- Ta(NH) adsorbed on (10-11)-oriented ε-TaN terminated by nitrogen atoms: rev-vdW-DF2 net charge of the adsorbed species by Bader analysis -0.28 e, adsorption-induced work function shift Δφ for a surface area of 1.12 nm² per adsorbate -0.53 eV, highest harmonic vibrational frequency of the adsorbate 3322 1/cm
- ZnO, silver on the zinc site (Ag_Zn), charge 0, spin 1/2, about C3v symmetry, nucleus: O with 3 Zn at 1.93 to 1.95 Å and 1 Ag at 2.21 Å, 2.21 Å from the atom with the most spin, mean of 3 alike: DFT-HSE06 isotropic part of the ¹⁷O hyperfine tensor -8.76 MHz, electron–nuclear dipolar coupling constant T for ¹⁷O (A∥ = A_iso + 2T) -10.4 MHz, nuclear quadrupole coupling constant of ¹⁷O 1.05 MHz, asymmetry of the EFG tensor 0.87, ∫(ρ↑ − ρ↓) dV over the atom's Voronoi cell 0.059 electrons, s contribution to the site's PAW-sphere spin magnetisation 0.002 electrons
- formation of Mo(NH)F* and HF* from Mo(HF)(NH)F* on the Mo/N-terminated (001) facet of β-phase Mo2N: r2SCAN+rVV10//rev-vdW-DF2 (remark: the same calculation in rev-vdW-DF2 missed its lab check) barrier height from the adsorbed reactant to the transition state 0.39 eV
- AlN, phosphorus on the aluminum site (P_Al), charge +1, spin 1/2, about Cs symmetry, nucleus: Al with 4 N at 1.86 to 1.93 Å, 3.15 Å from the atom with the most spin, mean of 2 alike: r2SCAN on HSE06 geometries (remark: this charge is never the stable one) e²qQ/h of ²⁷Al 5.24 MHz, ∫(ρ↑ − ρ↓) dV over the atom's Voronoi cell 0.015 electrons
- pristine RuAl(110), surface Al atom (bonded to 6 Ru and 3 Al, and to F of the adsorbate; level with the adsorbate-free surface's top heavy atom; one of 3 alike) beside reacted SF4 (split into FS (on Ru), F (on Al) and 2 × F (on Al and Ru)), at a coverage of 1.00/nm²: RPBE ΔSCF on r2SCAN+rVV10 geometries (remark: its lab check passed, but had no case like this; other products may be lower) Al 2p3/2 binding energy shift relative to the substrate peak 0.94 eV
- a-InGaO (In:Ga = 3:1), In atom (neighbours O at 2.11, 2.14, 2.14, 2.23 and 2.25 Å; nearest metal In at 2.96 Å; 3.76 Å from the defect) at an O vacancy (charge +2; the missing O was bonded to 4 In and 1 Ga; nearest metals Ga at 2.2 Å, In at 2.2 Å, In at 2.4 Å, In at 2.5 Å and In at 2.6 Å): LAK on r2SCAN geometries (remark: such values missed their lab check, which had only other elements; a learned potential made the glass; includes a lasting rearrangement of the glass; the sign means little, as η is near 1) ¹¹⁵In quadrupolar coupling constant C_Q -203 MHz, asymmetry ηQ of the quadrupole coupling tensor 0.94
- (110)-oriented silicon with hydrogen surface termination outside the reaction site, band of the symmetric Si-Cl stretch of Cl bonded to Si (one mode per cell) at the reacting site after the step SiH2Cl2(g) → SiHCl2* + H* (at two bonded surface atoms (bare Ge and bare Ge)), cell covering 1.3 square nanometres: DFT-PBEsol (remark: not checked against measurements; the product may have lower forms) infrared intensity I⊥ (per cell, field perpendicular to the surface plane) 36 km/mol
- an adlayer of OH on Ni/Si-terminated NiSi(010) (axes b < a < c), 1.16 nm² cell: optB88-vdW//rev-vdW-DF2 (remark: not checked against measurements; the surface itself rearranges; lies above a mixture of thinner and denser layers in rev-vdW-DF2) adlayer formation energy per adsorbate at 9.5/nm², with gaseous H2O and H2 as reference states -1.13 eV
- Al3Zr in #221, anti-site disordering, chemical long-range order 0.74 on a scale from 0 for random to 1 for ordered, stationary atoms, mean over directions: r2SCAN + Kubo-Greenwood on PBEsol geometries (remark: not checked against measurements) residual resistivity ρ0 107 μΩ·cm
- amorphous indium gallium zinc oxide with an atomic ratio of In:Ga:Zn = 2:2:1, O atom (bonded to 2 In and 2 Ga; 3.05 Å from the defect) at interstitial H (charge -1; as a hydroxyl; nearest metals Zn at 2.3 Å, Ga at 2.4 Å, Ga at 2.4 Å, In at 2.8 Å and In at 2.9 Å): LAK on r2SCAN geometries (remark: such values missed their lab check; a learned potential made the glass; it may ionize in a larger cell; metals trap two of the electrons, and in HSE06 such forms are almost never as stable as charge +1) electric quadrupole coupling constant C_Q of the O-17 nucleus 2.84 MHz
- O-covered Mo(110) (0.50 ML, threefold sites, 2×1), F atom (bonded to Mo; F-Mo 1.86 Å) of intact adsorbed MoF6, at a coverage of 0.89/nm²: RPBE ΔSCF on r2SCAN+rVV10 geometries (remark: not checked against measurements; partly dissociated, with a bond stretched by over 18%; at best metastable, as a reacted form is lower; a bond of the surface opens) F 1s core-level shift (CLS) from F bound to Mo in gas-phase MoF6 after conversion to the vacuum scale by adding the adsorbate-free surface's work function -4.38 eV
- reaction [TiF(OH)(H2O)4]²⁺ ⇌ [TiOF(H2O)4]⁺ + H⁺ in aqueous solution: ωB97M-V/SMD//B3LYP-D4 with 12 explicit outer waters plus a DLPNO-CCSD(T) correction found without them (remark: the same calculation in ωB97M-V/SMD missed its lab check; the method's mean absolute error on like measurements is 1.9 log units; a structure keeps a stray imaginary mode) acidity constant pK_a at 25 °C -6.5
- ferroelectric LiTaO3 in #161, sulfur on the oxygen site (S_O): DFT-HSE06 (remark: a further charge may be stable) maximum stable charge state, q_max 4 e, lowest stable charge state 0.00 e
- reaction Al(CH3)(Cp)* → Al(Cp)* + CH3* on Al-terminated Al3Ta(110): optB88-vdW//rev-vdW-DF2 (remark: the same calculation in rev-vdW-DF2 missed its lab check) barrier height from the adsorbed reactant to the transition state 0.48 eV
- ZnI + Cl⁺ dissociation channel of isolated ZnClI⁺: ωB97M-V//ωB97X-D3(BJ) (remark: not checked against measurements) ΔE_diss(0 K) 7.41 eV
- interstitial O in a non-crystalline In-Ga-Zn mixed oxide (In:Ga:Zn = 4:1:1 by moles of metal), at a site where it rests at charge 0 as a peroxide ion, with O bonded to In at 2.15 Å, In at 2.37 Å, and O bonded to In at 2.15 Å, In at 2.28 Å, In at 2.38 Å, Fermi level at the conduction band minimum, against ½O2: HISS (remark: a learned potential made the glass; not checked against measurements, and a related check on crystals missed; a single hole may be bound too weakly; one site in one model) charged-state formation energy (q = -1) 0.55 eV
- gas-phase reaction Ge(OMe)4 + H2O → Ge(OH)(OMe)3 + MeOH: ωB97M-V//PBE0-D3(BJ) (remark: not checked against measurements; the barrier from the reactants' complex may be much higher) ΔH^‡ at 298 K for one step, referenced to isolated reactants 50.9 kJ mol⁻¹, activation Gibbs energy ΔG‡ at 298 K and 1 bar for a single step, with separated reactants as the zero of energy 100 kJ mol⁻¹, activation Gibbs energy ΔG‡ at 500 K and 1 bar for a single step, with separated reactants as the zero of energy 132 kJ mol⁻¹, activation Gibbs energy ΔG‡ at 700 K and 1 bar for a single step, with separated reactants as the zero of energy 163 kJ mol⁻¹
- gaseous TeF2, name: tellurium difluoride: binary-encounter-Bethe (BEB) theory on Hartree-Fock orbitals with an ωB97M-V threshold (remark: not checked against measurements) Maxwell-averaged electron ionisation rate coefficient ⟨σv⟩ at Te = 2 eV 2.3e-16 m³/s, Maxwell-averaged electron ionisation rate coefficient ⟨σv⟩ at Te = 3 eV 1.5e-15 m³/s, Maxwell-averaged electron ionisation rate coefficient ⟨σv⟩ at Te = 5 eV 8.3e-15 m³/s, Maxwell-averaged electron ionisation rate coefficient ⟨σv⟩ at Te = 10 eV 4e-14 m³/s
- a 3-atom W cluster on α-cristobalite SiO2(101) with 4.9 Cl per nm², lowest flat-lying form: r2SCAN+rVV10 shortest W-W bond length in the cluster 2.26 angstrom, shortest adsorbate–Cl(surface) distance 2.75 angstrom, total Bader charge of the cluster 0.11 e, cluster net spin magnetic moment from Hirshfeld analysis 0.0 μ_B, cluster/support interaction energy with the isolated cluster kept at its adsorbed geometry (positive for attraction) 0.76 eV
- H atom transfer from adsorbed AlH(CH3) to the Al-terminated Al3Ti(110) surface, leaving Al(CH3)*: r2SCAN+rVV10//rev-vdW-DF2 (remark: this method puts whole depositions too far uphill) ΔE_rxn (species adsorbed separately) 0.04 eV
- a rearranged form of amorphous InGaZnO4 with OH, after adsorbing 1.7 HCl per nm², 1.16 nm² cell: r2SCAN+rVV10 (remark: a rebuilt layer, which a real surface needn't reach; one patch of a glass that a learned potential made) avg. Bader partial charge, added Cl on 1 Ga -0.62 e, mean Cl-Ga bond length for added Cl bonded to 1 Ga 2.179 angstrom
- H transfer from adsorbed CH3NH2 to the Si/Ti-terminated C54-TiSi2(131) surface (unit cell with a < b < c) to give CH2NH2* and H*: rev-vdW-DF2 (remark: not checked against measurements) ΔE_rxn (species adsorbed separately) 0.38 eV
- 4H-SiC, carbon–hydrogen defect pair (C_Si–H_i), 4H polytype, charge +1, Cs symmetry, local vibrational mode: the 6th highest of 6, mostly of atoms other than the defect's H and C, in a phonon gap: DFT-r2SCAN (remark: its lab check passed, but had no case like this) harmonic isotope shift ν(¹³C) − ν(¹²C) for one C neighbor 1.53 Å from the defect's C -11.7 1/cm
- manganese–lutetium neutral-atom pair in isolation, lowest-energy state found, μ > 0 for Lu(δ+) polarity: scalar-relativistic r2SCAN dipole moment function μ(R) at R = 1.3 Å 0.22 D, dipole moment function μ(R) at R = 1.4 Å 0.66 D, dipole moment function μ(R) at R = 1.5 Å 1.17 D, dipole moment function μ(R) at R = 1.6 Å 1.15 D, dipole moment function μ(R) at R = 1.8 Å -0.18 D, dipole moment function μ(R) at R = 2 Å 1.00 D
- vacancy-compensated Y-doped Pca2₁ HfO2, Y on 6.25% of cation sites and vacancies on 1.56% of O sites, fully relaxed (zero stress), one Hf30Y2O63 SQS realization, single ferroelectric domain, Voigt axes 1 ∥ long lattice vector and 3 ∥ P counted from fluorite: DFT-HSE06 (remark: not checked against measurements) d33 -1.6 pm/V, d31 -3.4 pm/V, d32 -1.6 pm/V, d15 -3.3 pm/V, d24 5.6 pm/V, effective thin-film piezoelectric constant d33,f, clamped in plane, along c -3.00 pm/V
- cyclo-CCCH2CHCHCHCHCH_ads at the Al/Ir-terminated IrAl(110) surface: rev-vdW-DF2 (remark: this method missed its lab check) formation energy with CH4(g) and H2(g) as reference states 8.20 eV
- adsorbed SiH3F on the Si-terminated (011) facet of PtSi (axes chosen so that b < a < c): r2SCAN+rVV10//rev-vdW-DF2 (remark: the same calculation in rev-vdW-DF2 missed its lab check on binding energies) ΔG of adsorption at 200 °C and a pressure of 10 Pa, harmonic adsorbate model 0.76 eV, ΔG of adsorption at 300 °C and a pressure of 10 Pa, harmonic adsorbate model 0.96 eV, ΔG of adsorption at 400 °C and a pressure of 10 Pa, harmonic adsorbate model 1.16 eV
- pristine TiN(100), reaction [C6H5N]H* + Mo(NMe2)4 → [C6H5N]Mo(NMe2)3* + HNMe2 (Mo(NMe2)4 = tetrakis(dimethylamido)molybdenum) at a full inhibitor layer of aniline (bound by aniline → C6H6N* + ½ H2; 4.5 per nm²), less one molecule per cell,, cell footprint 1.78 nm²: r2SCAN+rVV10 d_short(H-N) of the reacting pairs at the TS 1.29 angstrom, longer reacting H-N distance at the transition state 1.29 angstrom, d_short(Mo-N) of the reacting pairs at the TS 2.26 angstrom, longer reacting Mo-N distance at the transition state 2.26 angstrom
- O vacancy with added 2 H near the interface of SiO2 on the polar faces of 4H-SiC, 0.9 Å into the amorphous SiO2 from interface 1, the Si face (0001) of 4H-SiC against SiO2: DFT-HSE06 (remark: one site in one model; the passivant doesn't stay bonded at the defect; not checked against measurements) binding energy (positive if bound) relative to 2 separate atoms of interstitial H 4.1 Å into the amorphous SiO2 (Fermi level at the VBM of 4H-SiC) 0.52 eV
- interstitial C at the CoAl(110)/Si-terminated 3C-SiC(111) interface, ground-state solute site, one solute per 0.90 nm² of interface, lattice-matched at 8:11 surface cells with a 12.4° twist, SiC strained by 3.1% and -3.3%: DFT-r2SCAN (remark: an idealized interface, with no sites tried inside the SiC; the host has moments that may be an artifact; may not be fully relaxed; the interface was relaxed in a higher electronic state) nearest Co neighbor distance of the C solute 1.80 angstrom, nearest Si neighbor distance of the C solute 1.87 angstrom, nearest Al neighbor distance of the C solute 2.06 angstrom, Bader charge of the C solute -2.26 e, magnetic moment of the C solute (Hirshfeld) 0.04 μ_B, Voronoi volume VV of solute C 8.6 Å3
- pristine MgO(100) surface, reaction Mg* + Htfac(g) → Mg(tfac)* + H* (on O) (tfac = trifluoroacetylacetonate) at a top Mg atom (originally bonded to 5 O), simulation cell with a 1.41 nm² cross-section parallel to the surface: r2SCAN+rVV10 (remark: not checked against measurements) ΔE of ligand uptake -1.79 eV
- the reaction HCN* → CH* + N* on Rh(111) precovered with 2.0 CN per nm², 1.01 nm² cell: rev-vdW-DF2 C–N distance in the transition state, breaking bond 1.80 angstrom, abs(ν_imag) at the TS, rigid slab 385 1/cm, q_ads(TS), net Bader charge -0.73 e, ZPE correction to the forward barrier -0.05 eV